DFT results

ordered In0.5Ga0.5F3 [R-3] was studied in r²SCAN, where its In c-axis RMS displacement at 298 K equals 0.079 Å, its rms displacement of In perpendicular to c at 298 K equals 0.086 Å, its Ga c-axis RMS displacement at 298 K equals 0.077 Å, its rms displacement of Ga perpendicular to c at 298 K equals 0.084 Å, its F c-axis RMS displacement at 298 K equals 0.115 Å and its rms displacement of F perpendicular to c at 298 K equals 0.112 Å. Within r²SCAN, orthorhombic zirconium(IV) nitride is found to have a Zr phonon band center of 205 cm-1 and a N phonon band center of 494 cm-1. Within r²SCAN, BaIrO8V2 [P-3] (remark: has imaginary modes) is found to have a wavenumber of the most imaginary phonon mode of -228 cm-1. Within r²SCAN, Sr3(BO3)2 (strontium orthoborate) [R-3c] is found to have a gravimetric heat capacity at constant volume (298 K) of 0.502 J/g·K. Within r2SCAN+U, IrNiO6Pt [P-31c] is found to have an O c-axis RMS displacement at 298 K of 0.078 Å and an rms displacement of O perpendicular to c at 298 K of 0.071 Å. AgAlSiTe4 [I-4] was studied in r2SCAN+rVV10 and r2SCAN, where its second-order elastic constant C16 equals 0.3 GPa. Hole transport in ordered In1.5Ga0.5O3 [Ia-3] was studied in r2SCAN + spin-orbit coupling, where its S at carrier concentration 1e+18 cm⁻³ and T = 600 K equals 838 μV/K, its S at carrier concentration 1e+19 cm⁻³ and T = 600 K equals 640 μV/K, its S at carrier concentration 1e+20 cm⁻³ and T = 600 K equals 441 μV/K and its S at carrier concentration 1e+21 cm⁻³ and T = 600 K equals 244 μV/K. Free carriers (electrons) in antiperovskite AlCHo3 was studied in r2SCAN + spin-orbit coupling (remark: The undoped crystal's own electrons and holes change the coefficient by 10 μV/K or more up to 10²⁰ per cm³ at 300 K, up to 10²⁰ at 600 K and up to 10²¹ at 900 K, and the second set's often at heavier doping and lower temperature too. Those values hang on the overlap, and on giving electrons and holes the same relaxation time. r2SCAN can close a real gap. In the DFT code and without spin-orbit coupling, HSE06 gives these bands no gap), where its S at carrier concentration 1e+18 cm⁻³ and T = 600 K equals -27 μV/K, its S at carrier concentration 1e+19 cm⁻³ and T = 600 K equals -29 μV/K, its S at carrier concentration 1e+20 cm⁻³ and T = 600 K equals -46 μV/K and its S at carrier concentration 1e+21 cm⁻³ and T = 600 K equals -66 μV/K. Within HSE06 + spin-orbit coupling, CaCdGe [P-62m] is found to have an intrinsic Saa(300 K) of -1 μV/K, an intrinsic Saa(600 K) of -58 μV/K, an intrinsic Saa(900 K) of -86 μV/K, a c-axis Seebeck coefficient αc (undoped, T = 300 K) of -14 μV/K, a c-axis Seebeck coefficient αc (undoped, T = 600 K) of -41 μV/K and a c-axis Seebeck coefficient αc (undoped, T = 900 K) of -57 μV/K. Within r²SCAN, Gd(OH)2Cl [P21/m] is found to have a gravimetric heat capacity at constant volume (298 K) of 0.448 J/g·K. As2BaO8Sn [C2/m] was studied in r²SCAN, where its band center of the strongest IR absorption equals 773 cm-1, its IIR of the strongest band equals 1721 km/mol, its total intensity of the IR-active modes equals 6887 km/mol and its maximum polar-mode LO frequency ωLO equals 950 cm-1. SrCaFe2As2F2 [P4mm] was studied in r²SCAN, where its Sr phonon band center equals 133 cm-1, its Ca phonon band center equals 180 cm-1, its Fe phonon band center equals 189 cm-1, its As phonon band center equals 165 cm-1 and its F phonon band center equals 258 cm-1. MnO6WZn [P4_2nm] (T/K = 300) was studied in r2SCAN+U, where its lattice component of thermal conductivity (κl) equals 7.2 W/mK, its isotopically pure lattice thermal conductivity equals 7.2 W/mK, its κL at 100 nm grain size equals 4.6 W/mK, its phonon thermal diffusivity equals 2.4 mm²/s, its CV equals 2.95 MJ/(m³ K) and its Cv-weighted anharmonic phonon linewidth as % of frequency equals 2.2. Within HSE, Ag4S4Ti [I-42m] is found to have an ion-clamped dielectric constant of 6.33, a refraction index of 2.52, a double refraction of 0.104, an optical reflectivity at photon energies below Eg of 0.186 and an electronic dipole polarizability of 29.9 Å³ per formula unit. Hole transport in Cu2MgS2 [P-3m1] was studied in r2SCAN + spin-orbit coupling, where its S at carrier concentration 1e+18 cm⁻³ and T = 900 K equals 756 μV/K, its S at carrier concentration 1e+19 cm⁻³ and T = 900 K equals 560 μV/K, its S at carrier concentration 1e+20 cm⁻³ and T = 900 K equals 365 μV/K and its S at carrier concentration 1e+21 cm⁻³ and T = 900 K equals 194 μV/K. Dy2W3O12 (dysprosium tungstate) [C2/c] (T/K = 600) was studied in r²SCAN, where its frequency at 50% cumulative lattice thermal conductivity for 100 nm grains equals 50 cm-1 and its frequency at 90% cumulative lattice thermal conductivity for 100 nm grains equals 475 cm-1. BiIrP [P2_1/c] was studied in r2SCAN + spin-orbit coupling (remark: The undoped crystal's own electrons and holes change the coefficient by 10 μV/K or more up to 10¹⁸ per cm³ at 300 K, up to 10¹⁹ at 600 K and up to 10²⁰ at 900 K, and the second set's often at heavier doping and lower temperature too. Those values, of which some even have their sign reversed, hang on the gap, and on giving electrons and holes the same relaxation time. r2SCAN usually makes a gap too narrow. HSE06 gives these bands a gap of 0.44 eV), where its σ/τ in the direction of maximum conductivity at zero doping and T = 300 K equals 0.048 ×10¹⁸ per Ω m s, its σ/τ in the direction of maximum conductivity at zero doping and T = 600 K equals 1.2 ×10¹⁸ per Ω m s, its σ/τ in the direction of maximum conductivity at zero doping and T = 900 K equals 4.3 ×10¹⁸ per Ω m s, its second-largest eigenvalue of the σ/τ tensor at zero doping and 300 K equals 0.038 ×10¹⁸ per Ω m s, its second-largest eigenvalue of the σ/τ tensor at zero doping and 600 K equals 1.1 ×10¹⁸ per Ω m s and its second-largest eigenvalue of the σ/τ tensor at zero doping and 900 K equals 4.3 ×10¹⁸ per Ω m s. Within r2SCAN and r2SCAN+rVV10, KLaS4Si [P2_1] is found to have an εs of 11.4. Within r²SCAN, Al5CoSc [P4/mmm] is found to have a mean atomic volume of 15.9 A^3/atom. Within HSE06 + spin-orbit coupling, holes in RbAlSiO4 [Pna21] is found to have a S at carrier concentration 1e+18 cm⁻³ and T = 900 K of 809 μV/K, a S at carrier concentration 1e+19 cm⁻³ and T = 900 K of 611 μV/K, a S at carrier concentration 1e+20 cm⁻³ and T = 900 K of 412 μV/K and a S at carrier concentration 1e+21 cm⁻³ and T = 900 K of 215 μV/K. Pt2CdZn [P4/mmm] was studied in r²SCAN (remark: without LO-TO splitting), where its top zone-centre optical mode equals 209 cm-1. Within r2SCAN + spin-orbit coupling, B2C2La [P4/mbm] (remark: The undoped crystal's own electrons and holes change the coefficient by 10 μV/K or more up to 10²¹ per cm³ at 300 K, up to 10²¹ at 600 K and up to 10²¹ at 900 K, and the second set's often at heavier doping and lower temperature too. Those values, of which some even have their sign reversed, hang on the overlap, and on giving electrons and holes the same relaxation time. r2SCAN can close a real gap) is found to have an intrinsic σ/τ at 300 K of 450 ×10¹⁸ per Ω m s, an intrinsic σ/τ at 600 K of 450 ×10¹⁸ per Ω m s and an intrinsic σ/τ at 900 K of 450 ×10¹⁸ per Ω m s. B2MnO6Si [R-3] (T/K = 300) was studied in r2SCAN+U, where its frequency at 50% cumulative lattice thermal conductivity for 100 nm grains equals 149 cm-1 and its frequency at 90% cumulative lattice thermal conductivity for 100 nm grains equals 419 cm-1. ordered LiTa0.5Nb0.5O2 [P-6m2] (T/K = 600) was studied in r²SCAN, where its frequency at 50% cumulative lattice thermal conductivity for 100 nm grains equals 179 cm-1 and its frequency at 90% cumulative lattice thermal conductivity for 100 nm grains equals 307 cm-1. Within r²SCAN, MgPdSn [F-43m] is found to have a temperature coefficient of resistivity at 300 K of 0.35 % per K, a volume resistivity at 77 K of 1.2 uOhm cm, a 8 nm wire resistivity at 300 K along the best of three axes of 18 uOhm cm, a current-weighted average electron MFP ⟨ℓ⟩ at 300 K of 14 nm, a Drude momentum relaxation time at 300 K of 13 fs and a κe (Wiedemann–Franz, 300 K) of 110 W/mK. Within r2SCAN+rVV10, Ba6TeS5 [C2/m] (at 300 K) is found to have a lattice thermal conductivity along the a axis within a single 100 nm grain of 1.9 W/mK, a phonon thermal conductivity in the b direction inside one 100 nm grain of 1.6 W/mK and a phonon thermal conductivity in the c direction inside one 100 nm grain of 1.9 W/mK. Hole transport in FGaO4S [C2/c] was studied in HSE06 + spin-orbit coupling, where its S at carrier concentration 1e+18 cm⁻³ and T = 300 K equals 620 μV/K, its S at carrier concentration 1e+19 cm⁻³ and T = 300 K equals 422 μV/K, its S at carrier concentration 1e+20 cm⁻³ and T = 300 K equals 231 μV/K and its S at carrier concentration 1e+21 cm⁻³ and T = 300 K equals 86 μV/K. CuScOTe [P4/nmm] (at 300 K) was studied in r²SCAN, where its median speed of the phonons responsible for heat conduction along the easiest heat-flow direction equals 2.2 km/s and its median τ of heat-carrying phonons along the κ_max direction equals 0.81 ps. Within r2SCAN+U and HSE06, Fe4O(PO4)2 [P21/c] is found to have a maximum polar-mode LO frequency ωLO of 1171 cm-1. Holes in RhAs2 [P21/c] was studied in r2SCAN + spin-orbit coupling (remark: The undoped crystal's own electrons and holes change the coefficient by 10 μV/K or more up to 10¹⁹ per cm³ at 600 K and up to 10²⁰ at 900 K, and the second set's often at heavier doping and lower temperature too. Those values hang on the gap, and on giving electrons and holes the same relaxation time. r2SCAN usually makes a gap too narrow. HSE06 gives these bands a gap of 0.68 eV), where its S at carrier concentration 1e+18 cm⁻³ and T = 600 K equals 192 μV/K, its S at carrier concentration 1e+19 cm⁻³ and T = 600 K equals 406 μV/K, its S at carrier concentration 1e+20 cm⁻³ and T = 600 K equals 253 μV/K and its S at carrier concentration 1e+21 cm⁻³ and T = 600 K equals 95 μV/K. Within r2SCAN+rVV10, CaS2Sn [P2_1/m] (T/K = 300) is found to have a median speed of the phonons responsible for heat conduction along the easiest heat-flow direction of 1.7 km/s and a median τ of heat-carrying phonons along the κ_max direction of 2.9 ps. Within r²SCAN, CuMgO4V [Cmcm] is found to have a coefficient of thermal expansion (CTE) in the a direction at 300 K of 8.6 ×10⁻⁶ K⁻¹, a linear thermal expansion coefficient αb at 300 K of 15.0 ×10⁻⁶ K⁻¹ and a coefficient of thermal expansion (CTE) in the c direction at 300 K of 15.2 ×10⁻⁶ K⁻¹.